First-principles data

ordered Zr₀.₅Ti₀.₅Si (P2₁/m, monoclinic); MACE-MPA-0 (machine-learned potential); bulk modulus: 150 GPa
SnGe₅ (P3m1, trigonal), (112̄0) face, 4.2 Å thick hydrogen-passivated film; PBE; EA: 3.36 eV
tantalum pentoxide (Pbam, orthorhombic), W_Ta defect, 1 out of 8; PBEsol; substitutional energy: 3.40 eV
2H-silicon, (101̄0) face, 13.3 Å thick hydrogen-passivated film; PBE; slab thickness between the outermost non-H nuclei: 11.05 Å; shortest distance between non-H atoms: 2.355 Å